Compound	Symmetry	System	Theory	Result
Cd1 Hg1 Se2	P-4m2	at 8 gigapascals	PET-OMAD-S (machine-learned potential)	lowest optical phonon at the zone centre (negative if imaginary) -31.57 cm⁻¹
Fr1 O4 Rb2 Ta1	I-42m	biaxially strained by -1% in the (001) plane	r²SCAN	lowest optical phonon at the zone centre (negative if imaginary) -32.37 cm⁻¹; mean electronic relative permittivity 2.722; long-wavelength refractive index (mean over directions) 1.650; birefringence (extraordinary less ordinary index) -0.008
MoSi2-type Zr2Pd	I4/mmm	-	GGA-PBEsol	lowest optical phonon at the zone centre (negative if imaginary) 120.7 cm⁻¹; resistivity from phonons at 300 K (in the basal plane) 19.27 μΩ cm; resistivity from phonons at 300 K (along c) 20.99 μΩ cm; electron-phonon coupling constant λ 0.405; electrons' mean free path at 300 K 7.790 nm
Hf1 Ni2 Si2	I4/mmm	at 10 gigapascals	r²SCAN	lowest optical phonon at the zone centre (negative if imaginary) 155.9 cm⁻¹